First-principles data

crystal  symmetry  case  theory  remark  result
NiCp(NO) adsorbed on Al-terminated Ni2Al3(10-11)  -  -  detailed balance with unit sticking on rev-vdW-DF2  this method missed its lab check on binding energies; some starts fell apart, so it may be short-lived  log10 of the rate constant for desorption in s⁻¹ at 200 °C -16.9; log10 of the rate constant for desorption in s⁻¹ at 300 °C -11.0; log10 of the rate constant for desorption in s⁻¹ at 400 °C -6.8
pre-reaction complex of the gas-phase protolysis MoI4 + (CH3)2NNH2 → Mo(CH3N(CH3)NH)I3 + HI  -  triplet state  PBE0-D3(BJ)//ωB97X-D3(BJ)  not checked against measurements  H(298 K) − ΣH(free reactants, 298 K) -89.8 kJ/mol
interstitial H in a non-crystalline In-Sn-Zn mixed oxide (In:Sn:Zn = 1:1:1 by moles of metal)  -  per-site values, averaged  DD-PBE0 + transition-state theory with r²SCAN prefactors  a learned potential made the glass; not checked against measurements; only 5 of 18 sites gave a value; a larger cell would probably lower r2SCAN's barrier at some sites  log10 of the hop rate (s⁻¹) for the lowest-barrier jump of metal-bound H to form a hydroxyl, charge state -1, 100 °C 5.2; log10 of the hop rate (s⁻¹) for the lowest-barrier jump of metal-bound H to form a hydroxyl, charge state -1, 250 °C 7.4; log10 of the hop rate (s⁻¹) for the lowest-barrier jump of metal-bound H to form a hydroxyl, charge state -1, 400 °C 8.7
Ru/o-ZrO2/Ru stack in short circuit ((111)-oriented Pca2_1 film, (0001)-oriented metal)  -  6 cation planes thick, hcp Ru strained to fit the film, abrupt single-domain model, polarization counted from cubic fluorite, with 1/2 O removed and 1/2 N added for each outermost cation at its top interface  TASK on r²SCAN+rVV10 geometries  not checked against measurements; such voltages were far off in lab checks, mostly with the wrong sign  built-in voltage V_bi (top minus bottom electron barrier, D = 0) -0.26 V
gaseous SiH3(hfac)  -  name: (hexafluoroacetylacetonato)silane  binary-encounter-Bethe (BEB) theory on G0W0 levels//ωB97X-D3(BJ)  this method missed its lab check  peak total electron-impact ionisation cross-section 21.5 Å²
metal-insulator-metal stack of monoclinic (010) HfO2 with (001) TiN electrodes and an additional oxygen dose of 3.7 × 10¹⁴ atoms/cm²  -  N atom (bonded to 5 Ti at 2.04 to 2.11 Å; 2.2 Å from the defect's centre; 4.2 Å into the electrode from the electrode's other outer plane) at a Ti vacancy (4.2 Å into the electrode from the electrode's outer plane) in a stack  r²SCAN ΔSCF  atoms' shifts narrowly missed their lab check; one small model of the interface  N 1s chemical shift relative to the same atom in the absence of the defect -0.59 eV
normal near-interfacial Si-Si bond (N added) in SiO2-on-Si(001) model 3  -  1.6 Å deep in Si, measured from interface 1  r²SCAN  one site in one model; one charge is only metastable; the defect moves or rebonds away from this site; its rebonding leaves an atom further out short of a bond; the same calculation in HSE06 missed its lab check  E(+1/0) − E_V, with E_V of Si 0.93 eV
4H-silicon carbide  P63mc  O–Ga complex (O_{i}–Ga_{Si}), minimum-energy configuration at every charge state  HSE  the pair may not be bound; not checked against measurements  ε(0/-1) − E_VBM at ΔV/V = -1.5% (hydrostatic) 1.546 eV; ε(0/-1) − E_VBM at ΔV/V = +1.5% (hydrostatic) 1.542 eV; thermodynamic transition level ε(0/-1) relative to the valence band maximum under -2% biaxial strain in the (001) plane 1.902 eV; thermodynamic transition level ε(0/-1) relative to the valence band maximum under +2% biaxial strain in the (001) plane 1.161 eV; defect level E(0/-1) − E_v in the most stable orientation, uniaxially stressed along [100] to -1% strain 1.465 eV; defect level E(0/-1) − E_v in the most stable orientation, uniaxially stressed along [100] to +1% strain 1.406 eV
reaction NH3* + F* → NH2* + HF* on Ru(0001) precovered with 13.8 O per nm²  -  1.02 nm² of surface per periodic cell  optB88-vdW//rev-vdW-DF2  not checked against measurements; the layer rearranges into a higher form than its reference, and a lower one may exist  reaction energy at infinite separation of the adsorbed species -0.23 eV
molybdenum (Mo)  Im-3m  Ta_Mo-H_i pair, supercell with 108 lattice sites  RPBE on rescaled r²SCAN geometries  not checked against measurements  binding energy E_b in the most energetically favorable arrangement identified (positive values indicate attraction) 0.044 eV
bilayer of GaSe-type GaInS2 (S-In-Ga-S from the bottom) on GaSe-type GaInS2 (S-Ga-In-S from the bottom) in AbbA BaaB stacking  -  stacking notation starts at the bottom, capitals mark anions  HSE06 on r²SCAN+rVV10 geometries  not checked against measurements  theoretical E_g 2.49 eV
beta-gallium(III) oxide  -  P substitutional on O (PO), 3-fold Ga-coordinated O site, mean distance 1.91 Å, total magnetic moment 0 μB for q = +1 and 1 μB for q = 0, metastable configuration for q = +1  HISS  a lower electronic state was found; one charge is never the lowest (negative U); one vibration describes it poorly; such values missed their lab check  Huang–Rhys S of the final charge state +1 after a vertical transition at the geometry of charge state 0 42; ħΩ (charge +1, +1/0 configuration coordinate) 59 meV; ħΩ (charge 0, +1/0 configuration coordinate) 44 meV
(0001) GaN capped with Al2O3  -  Ga atom (bonded to 3 N at 1.86 to 1.88 Å; 2.0 Å from the defect's centre; 4.1 Å into the GaN from the interface at the Ga face (0001) of GaN) at interstitial H (charge +1; 2.2 Å into the GaN from the interface at the Ga face (0001) of GaN) in a stack  HSE  one small model of the interface; the glass has partly ordered  IAO atomic charge of gallium in the electronic ground state 0.88 e
amorphous oxide of In and Ga in the atomic ratio 1:5  -  Ga atom (bonded to 4 O; 3.34 Å from the defect) at an O vacancy (charge +2; the missing O was bonded to 1 In and 2 Ga; nearest metals In at 2.3 Å, Ga at 2.5 Å, Ga at 2.9 Å, Ga at 3.1 Å and Ga at 3.3 Å)  HSE06 on r²SCAN geometries  such values missed their lab check; a learned potential made the glass; includes a lasting rearrangement of the glass  gallium-71 quadrupolar coupling C_Q -16.6 MHz
bixbyite In2O3  Ia-3  N on O's site next to interstitial H, net spin 1 μB at charge +1 and 0 μB at charge 0, in a metastable form at charge 0  HSE  one charge is never the lowest (negative U)  ε(1+/0) − E_v 1.53 eV; E_c − ε(1+/0) 1.07 eV
ferroelectric lithium tantalate  -  Au substitutional on Ta (AuTa)  r²SCAN  this charge state isn't settled  net atomic charge of Au from Bader analysis, defect charge state +4 1.77 e; net atomic charge of Au from Bader analysis, defect charge state -2 1.31 e
hydroxyl-covered anatase TiO2(001) with a terminal OH density of 4.7 × 10¹⁴ cm⁻²  -  Ti atom (in C8H19O3Ti; bonded to 3 O, and to 2 O of the surface) of the adsorbed product of the step O-Ti(OtBu)3* + H2O → O-Ti(OH)(OtBu)2* + tBuOH (earlier: Ti(OtBu)4 binds at O-H and loses OtBu as tBuOH), adsorbate coverage of 0.78 per nm²  r²SCAN ΔSCF on r²SCAN+rVV10 geometries  its lab check passed, but had no case like this; the real surface's full reconstruction is left out; its calibration, in a metal, may not carry over; the product may have lower forms; less sure for a transition metal in a compound  BE(Ti 2p3/2) relative to E_vac of the surface prior to adsorption (single-line experimental calibration) 462.91 eV
hydroxylated α-quartz SiO2(10-10) with 7.6 vicinal silanols nm⁻²  -  etch step (*O)SiF3 + HF(g) + H2O(g) → *OH + H2O(g) + SiF4(g) (HF breaking the last Si-O back bond, with H2O as the proton's relay; once the site has reacted with 2 HF), computational cell spanning 1.31 nm² in the surface plane  HSE06-D3(BJ)//r²SCAN+rVV10  r2SCAN+rVV10 missed its lab check on barriers; a higher saddle may lie on the way; a lower path may exist; the saddle covers only a later part of the step  activation energy from the adsorbed state 1.50 eV; transition-state energy relative to the separated reactants 0.24 eV
gas-phase ion-pair formation e⁻ + MoCl5(py) → MoCl5⁻ + pyridine⁺ + e⁻  -  py: pyridine  ωB97M-V//ωB97X-D3(BJ)  not checked against measurements  thermochemical threshold at 0 K 5.83 eV
Si(100)-2×1 fully terminated by H–Si–Si–H dimers  -  reaction Si-H* + La(iPrCp)3 → Si-La(iPrCp)2* + iPrCpH (ligand exchange on a hydrogen-ended surface), calculated in a cell of 1.18 square nanometers  HSE06-D3(BJ)//r²SCAN+rVV10  not checked against measurements  adsorption energy prior to reaction (negative values indicate binding) -1.18 eV; reaction energy with reactants and products at infinite separation 0.36 eV; overall reaction energy at the most favourable site found (isolated reactants → isolated products) 0.22 eV; reaction energy from isolated reactants to adsorbed products (before desorption) -0.15 eV; energy change on desorption of the product molecule (adsorbed → gas) 0.51 eV
hexagonal lanthana  -  vanadium substitutional on La, charge 0, spin 1, about C3v symmetry, nucleus: O with 1 V at 1.97 Å and 3 La at 2.36 Å, 1.97 Å from the atom with the most spin  DD-PBE0 on HSE06 geometries  -  ¹⁷O Fermi contact term 0.85 MHz; anisotropic part b of the ¹⁷O hyperfine interaction (A∥ = a_iso + 2b) 2.75 MHz; ¹⁷O nuclear quadrupole coupling e²Qq/h -2.45 MHz; Voronoi spin population of the atom 0.052 electrons
RuSi  Pm-3m  I trapped at a vacancy of Ru, I next to 8 Si and 6 Ru, including the vacancy's formation, I taken from HI with release of H2, removed Ru referred to the pure element  PBEsol on rescaled r²SCAN geometries  not checked against measurements  heat of solution without zero-point correction 8.31 eV; energy of dissolution (r2SCAN ZPVE included) 8.32 eV
bare TiN(100)  -  surface Ti atom (bonded to 5 N, and to C of the adsorbate; 0.1 Å above the adsorbate-free surface's top heavy atom) beside the adsorbed product of the step AlMe3 → AlMe2* + Me*, coverage 0.86 per nm²  RPBE ΔSCF on r²SCAN+rVV10 geometries  its lab check passed, but had no case like this; the program warned about the relaxation's electronic state; its calibration, in a metal, may not carry over; the product may have lower forms  E_B(Ti 2p3/2) (E_F = 0, calibrated to one experimental line) 455.03 eV
amorphous oxide of Ga and Zn in the atomic ratio 1:1  -  Zn atom (bonded to 4 O; 2.43 Å from the defect) at an O vacancy holding one H (charge +1; as H on metal; the missing O was bonded to 1 Ga and 3 Zn; nearest metals Zn at 1.9 Å, Zn at 1.9 Å, Ga at 2.0 Å, Zn at 2.4 Å and Zn at 3.7 Å)  r²SCAN  such values missed their lab check; a learned potential made the glass  ⁶⁷Zn quadrupole coupling constant (C_Q) 42.3 MHz; electric field gradient asymmetry parameter 0.56
clean wurtzite ZnO(10-10)  -  Zr atom (in C9H17N2Zr; bonded to 2 N and 5 C, and to 2 O of the surface) of the adsorbed product of the step ZrCp(NMe2)3 → Zr(C5H5)(NMe2)2* + NMe2*, adsorbate coverage of 0.75 per nm²  r²SCAN+rVV10  the product may have lower forms  internuclear distance of the zirconium-nitrogen bond 2.30 angstrom; Zr-C bond length (min) 2.54 angstrom; largest bonded Zr–C distance 2.56 angstrom; Zr(adsorbate)-O(surface) bond distance 2.09 angstrom; vertical distance above the highest heavy atom of the adsorbate-free surface 1.6 angstrom
Li-for-Ti substitution in amorphous Ti38B25N37  -  mean across local environments, one per site  r²SCAN  not checked against measurements; a learned potential made the glass; some hops don't start from their lowest state; only 2 sites gave a value; sites were chosen for an easy hop of the host's atom  E_bind to an adjacent Ti vacancy (> 0 for attraction) 0.05 eV; ΔE‡ for the hop into a neighboring Ti vacancy 0.23 eV; vacancy-hop activation energy relative to Ti self-diffusion (migration barrier difference minus binding energy) -1.15 eV
monoclinic HfO2  P21/c  Sn on Hf's site next to interstitial N, charge 0, spin 1/2, about C1 symmetry, nucleus: O with 1 Sn at 2.02 Å and 2 Hf at 2.02 to 2.13 Å, 2.76 Å from the atom with the most spin  HSE  -  ¹⁷O A-tensor eigenvalue of smallest magnitude -5.55 MHz; ¹⁷O A-tensor eigenvalue of intermediate magnitude -5.91 MHz; ¹⁷O A-tensor eigenvalue of largest magnitude -15.9 MHz; A_iso^core(¹⁷O) 2.40 MHz
6-atom Mg cluster on bare β-Si3N4(0001)  -  lowest total energy among the structures sampled, no cluster-surface reaction  r²SCAN+rVV10  this method missed its lab check; the surface is metastable, as it has a lower form; the flat form isn't level  excess energy per atom relative to the bulk metal -1.34 eV; mean adsorption energy per atom relative to free atoms (positive = exothermic) 3.16 eV; ΔE of fission into supported clusters of size 4 and 2 -1.86 eV; ΔE of fission into supported clusters of size 3 and 3 -1.69 eV
gaseous Rh(EtCp)(cod)  -  name: (1,5-cyclooctadiene)(ethylcyclopentadienyl)rhodium  G0W0@ωB97X-D3(BJ)//ωB97X-D3(BJ)  not checked against measurements  ionization energy of occupied level 25, counted from the highest, degenerate levels grouped 20.3 eV; ionization energy of occupied level 26, counted from the highest, degenerate levels grouped 21.0 eV; ionization energy of occupied level 27, counted from the highest, degenerate levels grouped 21.9 eV; ionization energy of occupied level 28, counted from the highest, degenerate levels grouped 22.2 eV; ionization energy of occupied level 29, counted from the highest, degenerate levels grouped 23.9 eV; ionization energy of occupied level 30, counted from the highest, degenerate levels grouped 24.5 eV
the gas-phase dissociation W(CO)5(NMe3) → W(CO)4(NMe3) + CO  -  -  B2GP-PLYP-D3(BJ)//ωB97X-D3(BJ)  not checked against measurements  D_0 1.80 eV
RhF6* → RhF5* + F* on the Si-terminated MnP-type RhSi(011) surface (b < a < c setting) with 12.6 Si nm⁻² preadsorbed  -  1.58 nm² of surface per periodic cell  harmonic transition-state theory on optB88-vdW//rev-vdW-DF2  the same calculation in rev-vdW-DF2 missed its lab check on clean surfaces' barriers; the surface itself rearranges; the layer rearranges into a higher form than its reference, and a lower one may exist; the search may have missed a lower arrangement of the layer; no saddle was found on the path; may be too fast, as any rise to the separated fragments isn't counted; further bonds break past the saddle  log10 of the reactive sticking coefficient at 300 °C 0.0
baddeleyite (zirconium dioxide)  -  H–Cl complex (H_{i}–Cl_{O}), charge +1, spin 1/2, on the O site with 3 Zr at a mean 2.09 Å, about C1 symmetry, nucleus: O with 1 H at 0.97 Å and 3 Zr at 2.21 to 2.27 Å, 2.27 Å from the atom with the most spin  PBEsol on HSE06 geometries  this charge is never the stable one  ¹⁷O Fermi contact term 0.62 MHz; anisotropic part b of the ¹⁷O hyperfine interaction (A∥ = a_iso + 2b) -1.73 MHz; ¹⁷O nuclear quadrupole coupling e²Qq/h -5.08 MHz; Voronoi spin population of the atom 0.020 electrons